Computed values

| Compound | Space group | Theory | Volume [Å³ per atom] |
|---|---|---|---|
| Ni2Ge | P63/mmc | HISS | 11 |
| zirconium disulfide | R-3m, rhombohedral | PET-OMAD-S+D3(BJ) (machine-learned potential) | 21 |
| dihafnium sulfide | P63/mmc, hexagonal | r2SCAN meta-GGA | 19 |
| Pt4Pd3Al | I4/mmm | BEEF-vdW | 15 |